Simulation summary

Formula	Symmetry	System	Theory	Result
As1 Ge1 P1 Zn1	P3m1	-	DFT (PBEsol)	N(E) within ~0.2 eV of E_F 0.111 states/eV per atom
Ga1 O3 Sc1	R3c	on the lattice of InGaO3	PET-OMAD-S (machine-learned potential)	modulus of rigidity (Hill average) 65.65 GPa; Hill-averaged Young's modulus 170.9 GPa; elastic modulus C11 270.4 GPa; elastic modulus C12 128.8 GPa; elastic modulus C13 84.73 GPa; elastic modulus C33 190.0 GPa
CsCl-type PtAl	-	-	MACE-MPA-0 (machine-learned potential)	elastic modulus C11 141.7 GPa; elastic modulus C12 204.6 GPa; elastic modulus C44 71.81 GPa
ordered AlP₀.₇₅As₀.₂₅	Cm	-	DFT (PBEsol)	average Al-site bond length (4 nearest neighbors) 2.390 Å